Calculated properties

compound & symmetry & system & functional & remark & result \\
\hline
ZrTi2N3 & Immm & (010) surface, 6.6 Å film & GGA-PBEsol & - & density of states within about 0.2 eV of the Fermi level 0.407 states/eV per atom \\
Ru2Al3 & - & (001) film, about 14 Å thick, with Co for the outermost Al & GGA-PBEsol & - & density of states within about 0.2 eV of the Fermi level 0.764 states/eV per atom; spin polarisation near the Fermi level -42.35 %; largest spin moment on one atom 1.781 μB \\
Mo1 Ta1 W1(010) surface & #38 & t$_{film}$ = 4.5 Å & r²SCAN & doubtful & density of states within about 0.2 eV of the Fermi level 1.207 states/eV per atom \\
Ag2 Y1(100) surface & #139 & t$_{film}$ = 9.1 Å & LDA & - & density of states within about 0.2 eV of the Fermi level 0.579 states/eV per atom \\
C1 Si3(11$\bar{2}$0) surface & #156 & t$_{film}$ = 5.1 Å & optB88-vdW & - & density of states within about 0.2 eV of the Fermi level 0.538 states/eV per atom \\
HfNbCN & R3m & (11-20) surface, 6.3 Å film & r²SCAN+rVV10 & doubtful & density of states within about 0.2 eV of the Fermi level 0.390 states/eV per atom \\
Ge1 Pt2 Si1(001) surface & #4 & t$_{film}$ = 16.3 Å & r²SCAN+D3(BJ)-ATM+SOC & - & density of states within about 0.2 eV of the Fermi level 0.272 states/eV per atom \\
C1 N1 Zr2 & #166 & - & GGA-PBEsol & - & density of states within about 0.2 eV of the Fermi level 0.252 states/eV per atom; mean Fermi velocity 8.172 10⁵ m/s \\